Computed values

crystal	system	theory	smallest-magnitude principal value of the ¹³C hyperfine tensor [MHz]	principal ¹³C hyperfine coupling constant of intermediate magnitude [MHz]	¹³C hyperfine tensor eigenvalue with the largest absolute value [MHz]	core spin-polarisation contribution to the ¹³C Fermi contact term [MHz]
alpha-Al2O3	complex formed by copper at an interstitial site and a substitutional carbon impurity at the oxygen site, charge 0, spin 1/2, about C1 symmetry, nucleus: C with 4 Al at 1.90 to 1.99 Å and 1 Cu at 1.91 Å, part of the defect, 1.91 Å from the atom with the most spin	HSE06	-21.4	-22.0	75.8	-35.4